First-principles data

According to band alignment in G0W0 (on r²SCAN's bands), a Ta2NdO6F(110) slab (Imma) (remark: about 0.5 eV less on a face of like energy) has a G0W0 driving force for photocatalytic hydrogen evolution at pH 7 of 0.63 eV and a limiting driving force for water splitting at pH 7 on the most stable surface (G0W0) of 0.63 eV.
At the band alignment in G0W0 (on r²SCAN's bands) level, a Cd3Li2O4(0001) slab (R-3m) (against: water) shows a G0W0 driving force for photocatalytic hydrogen evolution at pH 7 of 1.29 eV, a hole driving force for water oxidation (G0W0, pH 7) of -0.45 eV and a lower of the HER and OER driving forces at pH 7 (G0W0) of -0.45 eV.
According to band alignment in G0W0 (on r²SCAN's bands), an Al2GeTe(110) slab (I-42d) has a G0W0 driving force for photocatalytic hydrogen evolution at pH 7 of 0.15 eV, a hole driving force for water oxidation (G0W0, pH 7) of 0.50 eV and a limiting driving force for water splitting at pH 7 on the most stable surface (G0W0) of 0.15 eV.
According to band alignment in G0W0 (on r²SCAN's bands), the (010) surface of CsBiHgTe3 (Cmcm) (remark: about 1.6 eV less on a face of like energy) has a G0W0 driving force for photocatalytic hydrogen evolution at pH 7 of 1.46 eV.
At the band alignment in G0W0 (on r²SCAN's bands) level, a GaKTe2(110) slab (I-42d) (remark: about 0.5 eV less on a face of like energy) shows a G0W0 driving force for photocatalytic hydrogen evolution at pH 7 of 0.99 eV.
According to band alignment in G0W0 (on r²SCAN's bands), the (001) surface of SrSm2S2F4 (I4/mmm) (remark: about 1.6 eV more on a face of like energy) has a G0W0 driving force for photocatalytic hydrogen evolution at pH 7 of -0.29 eV.
At the band alignment in G0W0 (on r²SCAN's bands) level, a HfIn2F6(0001) slab (P-3m1) (against: water) shows a G0W0 driving force for photocatalytic hydrogen evolution at pH 7 of 1.36 eV, a hole driving force for water oxidation (G0W0, pH 7) of 0.22 eV and a lower of the HER and OER driving forces at pH 7 (G0W0) of 0.22 eV.
According to band alignment in G0W0 (on r²SCAN's bands), the (101) surface of Ca3Ga2N4 (C2/c) (remark: about 1.2 eV more on a face of like energy) has a G0W0 driving force for photocatalytic hydrogen evolution at pH 7 of 3.38 eV.